DFT-r2SCAN predicts that CsTb3Cu8Ge8 in P4/mmm has a density of 7.57 g/cm³, an energy above competing phases of 66 meV/atom and a states at Fermi level of 0.35 per eV per atom.